Simulation summary

Ca5Ag4Al in P4/mmm, tetragonal; PBEsol; Hill shear modulus: 19.88 GPa; Young's modulus E in the Hill approximation: 51.58 GPa; elastic modulus C11: 58.26 GPa; elastic modulus C12: 34.27 GPa; elastic modulus C13: 34.75 GPa; elastic modulus C33: 58.01 GPa
Ca3CdO in Pm-3m, cubic; r2SCAN-L; formation enthalpy: -1.37 eV/atom